Simulation summary

RuTiP in P-62m / rev-vdW-DF2 / average DOS within approximately ±0.2 eV of the Fermi level: 0.764 states/eV per atom